Simulation summary

Na₂TaNbO₆ [#146] / rSCAN (remark: doubtful: it includes the strain energy of another functional's geometry) / energy of formation -2.80 eV/atom
InGaAlSb₃ [#156] / DFT (PBEsol) / lowest optical phonon at the zone centre (negative if imaginary) 33.82 cm⁻¹